Calculated properties

## cubic Y$_{2}$O$_{3}$, oxygen-site nitrogen, charge +2, spin 1/2, about C1 symmetry, nucleus: O with 4 Y at 2.19 to 2.35 Å, 4.61 Å from the atom with the most spin
r2SCAN on HSE06 geometries results
remark: in a test radical the isotropic part was over 25% off the all-electron value
isotropic ¹⁷O hyperfine constant A$_{iso}$: -2.84 MHz
anisotropic ¹⁷O hyperfine coupling constant b (A∥ = a + 2b): -1.55 MHz

## gaseous Ru(OH)3, name: trihydroxoruthenium
PBE0-D3(BJ)//ωB97X-D3(BJ) results
ΔE$_{el}$(doublet → quartet): 0.37 eV

## unpassivated silicon (100) in the p(2×2) tilted-dimer structure, Ga atom (bonded to 3 Cl, and to Si of the surface) of intact adsorbed GaCl3, at a coverage of 0.85/nm²
PBEsol ΔSCF on r2SCAN+rVV10 geometries results
remark: its lab check passed, but had no case like this; partly dissociated, with a bond stretched by over 18%; its calibration, in a metal, may not carry over; at best metastable, as a reacted form is lower; less sure, as electrons probably drifted into a level that the hole pulls down
Ga 2p3/2 BE (vs. E$_{vac}$ of the adsorbate-free surface, one-point calibration to experiment): 1123.05 eV

## MoN(CO)/Mo(110) adsorption system
rev-vdW-DF2 results
length of the Mo–N bond in the adsorbed state: 2.04 Å

## H$_{2}$S adsorption complex on hydroxylated m-HfO$_{2}$($\bar{1}$11) (2.3 terminal OH/nm², 2.3 bridging OH/nm², 2.3 H$_{2}$O/nm²), 0.76 intact molecules per nm²
r2SCAN+rVV10 results
remark: at best metastable, as a reacted form is lower in r2SCAN+rVV10
deformation energy of the substrate: 0.12 eV
energy cost of distorting the adsorbate from its free geometry to its adsorbed geometry: 0.00 eV
adsorbate-surface interaction energy E$_{int}$ at the adsorbed geometry: -0.81 eV
ΔE$_{c}$,nl on adsorption (nonlocal dispersion term): -0.20 eV
zero-point vibrational energy difference upon adsorption: 0.08 eV
largest harmonic wavenumber of the adsorbed species: 2675 1/cm

## zinc-blende GaP (F$\bar{4}$3m, #216), gallium-site arsenic, 1 × 10²⁰ neutral defects per cubic centimeter
HSE06 (partly with r2SCAN force constants) + T-matrix and Boltzmann transport results
remark: the same calculation in r2SCAN missed its lab check; from a small supercell, whose images affect the defect strongly; the force constants are rough
lattice thermal conductivity at 300 K with defect scattering from the mass difference only: 113 W m⁻¹ K⁻¹
lattice thermal conductivity κ$_{L}$ at 300 K including only the force-constant perturbation of the defect: 28.0 W m⁻¹ K⁻¹

## clean Ir(111), I atom (bonded to 3 Ir of the surface) of reacted HfI4 (split into HfI3 (on Ir) and I (on Ir)), at a coverage of 0.98/nm²
RPBE ΔSCF on r2SCAN+rVV10 geometries results
remark: not checked against measurements; other products may be lower
I 3d5/2 binding energy shift relative to I bonded to Hf in gas-phase HfI$_{4}$ (work function of the adsorbate-free surface added): -1.00 eV

## gaseous SnF2Br2, name: dibromodifluorotin
ωB97X-D3(BJ) results
ZPE: 0.159 eV
lowest vibrational frequency in the harmonic approximation: 70 1/cm
highest normal-mode frequency (harmonic): 664 1/cm

## MgO (Fm-3m), P on Mg's site, charge +3, no free-carrier scattering, 1e20 defects/cm³
r2SCAN + T-matrix and Boltzmann transport results
remark: this method missed its lab check on dopants that give free carriers; the defect's scattering is probably a little low
mode-averaged phonon-defect scattering rate at ν = 2 THz: 0.93 ns⁻¹
mode-averaged phonon-defect scattering rate at ν = 3 THz: 4.0 ns⁻¹
mode-averaged phonon-defect scattering rate at ν = 4 THz: 13 ns⁻¹
mode-averaged phonon-defect scattering rate at ν = 6 THz: 140 ns⁻¹
mode-averaged phonon-defect scattering rate at ν = 8 THz: 130 ns⁻¹
mode-averaged phonon-defect scattering rate at ν = 12 THz: 200 ns⁻¹

## elimination of a neutral F atom from gaseous HfF$_{4}$(NH$_{3}$)⁻ (a loosely bound anionic complex) to form HfF$_{3}$(NH$_{3}$)⁻
ωB97M-V//ωB97X-D3(BJ) results
remark: not checked against measurements; the ion is at best metastable; a dipole-bound anion wouldn't show in this basis
0 K dissociation energy: 5.99 eV

## adsorbed cyclo[C(C(C)(CH$_{2}$))CHCHC(CO)CHCH] on the Ru(10$\bar{1}$1) surface
RPBE//rev-vdW-DF2 results
remark: the same calculation in rev-vdW-DF2 missed its lab check
formation energy relative to CH$_{4}$(g), H$_{2}$O(g) and H$_{2}$(g): 12.11 eV

## Cu (Fm$\bar{3}$m, #225), pair of substitutional Ta and Cl atoms on the Cu sublattice, supercell with 108 lattice sites
r2SCAN results
remark: not checked against measurements; the interaction reaches far, so further shells and periodic images may matter; only an order of magnitude, with no vibrational entropy
log10 of the equilibrium association constant K = [XY]/([X][Y]) in dilute solution at 100 °C (pair and free-solute concentrations per host atom): 2.8
log10 of the equilibrium association constant K = [XY]/([X][Y]) in dilute solution at 400 °C (pair and free-solute concentrations per host atom): 2.3

## Si(001)-(2×1)-Cl surface, neutral Ge atom on Si's site, 2.36 nm² simulation cell
ωB97M-V//r2SCAN+rVV10 results
remark: r2SCAN+rVV10 missed its lab check
E$_{seg}$(9→1), top layer, negative = favourable: 0.36 eV
ΔE$_{seg}$ (L9 → L2), <0 favourable: -0.03 eV
segregation energy to the 3rd atomic layer from the 9th, between the dimer rows (negative = energetically favored): -0.03 eV
energy change on moving the atom from the ninth to the third layer, beneath a dimer row: 0.02 eV
segregation energy to the 4th atomic layer from the 9th, between the dimer rows (negative = energetically favored): -0.03 eV
segregation energy from the ninth to the fourth atomic layer (under a dimer row), negative if favourable: 0.03 eV

## Sn(NMe2)4 adsorbed on 4H-SiC(0001), with one H on each top Si atom, 1.02 intact molecules per nm²
r2SCAN+rVV10 results
net Bader charge of the adsorbate: -0.01 e
vacuum level shift upon adsorption: -0.10 eV

## amorphous In-Zn oxide (In:Zn = 1:5), Zn atom (neighbours O at 1.90, 1.90 and 1.92 Å; nearest metal Zn at 2.91 Å; 2.17 Å from the defect) at an O vacancy (charge +2; the missing O was bonded to 2 In and 2 Zn; nearest metals In at 1.8 Å, Zn at 2.2 Å, Zn at 2.5 Å, In at 2.9 Å and Zn at 3.2 Å)
r2SCAN ΔSCF results
remark: not checked against measurements; a learned potential made the glass; without the cell's charged background, about 0.2 eV higher per unit of positive charge
Zn 2p core-level shift (CLS) from the mean Zn binding energy in the pristine film: 0.76 eV

## perovskite SrTiO3 with 1 Y for Ti and 1 F for O in 8 formula units, lowest arrangement found, stress-free, space group P1, pseudocubic axes a ≤ b ≤ c
r2SCAN+rVV10 results
remark: this method missed its lab check; the cell is polar, so this may be a frozen ferroelectric's response; omits the quantum motion that keeps real SrTiO3 non-polar
a-axis soft-mode frequency: 77 1/cm
polar soft-mode frequency ω$_{SM}$ along b: 220 1/cm
soft phonon frequency for polarization along c: 140 1/cm
Δε$_{soft}$/ε$_{ion}$ along a: 0.13
proportion of the ionic dielectric response along b arising from the soft phonon: 0.11
soft-mode fraction of the ionic dielectric tensor component ε$_{ion}$,cc: 0.18